Simulation summary

LiMnPO$_{4}$ (No. 63)
functional: r²SCAN+U
calculated density: 3.56 g/cm³
measured: LiMnPO4 (lithiophilite, Pnma): density = 3.34 g/cm³ (specific gravity)

ThMgZn$_{2}$ (No. 225)
functional: r²SCAN
magnetization M: 0.00 μB per atom

covellite CuS (P63/mmc)
functional: GGA-PBE
calculated density: 4.60 g/cm³
energy relative to competing phases: -25 meV atom⁻¹
cohesive energy: 3.49 eV atom⁻¹
total density of states (TDOS) at E$_{F}$: 0.30 per eV per atom
measured: density = 4.6 g/cm³ (hexagonal, 298 K), cohesive energy = 670.2 kJ/mol (standard enthalpy of atomisation at 298 K)

KBe$_{4}$SbO$_{7}$ (No. 186)
functional: r²SCAN
calculated bandgap energy: 4.37 eV

Cs$_{4}$CrOsP$_{4}$ (No. 12)
functional: r²SCAN+rVV10
formation enthalpy: -0.48 eV atom⁻¹

MnCoSi (No. 189), transition: Curie
functional: PBE linear response, Monte Carlo
T$_{C}$ (linear response): 676 K

Ti$_{3}$O$_{2}$ (No. 38)
functional: r²SCAN
calculated density: 4.95 g/cm³
energy relative to competing phases: 53 meV atom⁻¹
cohesive energy: 6.21 eV atom⁻¹
total density of states (TDOS) at E$_{F}$: 0.13 per eV per atom

Yb3O4Cl (P4/mmm)
functional: the free ion's multiplets
free-ion μ$_{eff}$ of the f ion at room temperature: 4.5 μB

Eu2BeZnSi2 (Pmmn)
functional: r²SCAN
modulus of rigidity: 52.6 GPa
elastic modulus: 123 GPa

GaPO$_{4}$ (No. 141)
functional: GGA-PBE
magnetization M: 0.00 μB per atom

Ta3GaC2 (P-3m1), (10-12) surface
functional: r²SCAN
vacuum work function: 3.83 eV

Nb$_{2}$OTe$_{2}$ (No. 139)
functional: r²SCAN+rVV10
largest local moment: 0.37 μB
saturation magnetisation μ_0M_s: 0.00 T
absolute DOS spin polarization at E$_{F}$: 0.0 %
energetic preference for ferromagnetism over the lowest-lying alternative ordering: -8.6 meV per magnetic atom